According to PET-OMAD-S+D3(BJ) (machine-learned potential), Zn3Se2Te [#186] has a cell volume per atom of 23.4 Å^3/atom.